{"formula": "luzonite-type Ga3AlAs4", "case": "Ag substitutional on Ga (Ag_{Ga}), chemically ordered alloy", "xc": "HSE", "shortest Ag–As separation, defect charge -1 [Å]": 2.52, "Δr(Ag) from the lattice site, q = -1 [Å]": 0.02}